{"formula": "ZrB2", "sg": "P6/mmm", "case": "interstitial O, most stable site, O next to 2 B", "xc": "DFT (r2SCAN)", "energy quantum of the softest of the three localised oxygen vibrations with the host held fixed [meV]": 65, "O LVM energy (middle of 3 modes, fixed host) [meV]": 73, "highest of the three localised-mode energies of oxygen (frozen host) [meV]": 115}
{"formula": "Re", "sg": "P63/mmc", "case": "interstitial O diffusion, at the highest saddle for diffusion along [001], O next to 3 Re", "xc": "DFT (r2SCAN)", "lower local-mode energy ħω_⊥ of oxygen transverse to the path (frozen host) [meV]": 92, "vibrational quantum of O for the higher of two modes orthogonal to the reaction coordinate (rigid host) [meV]": 92}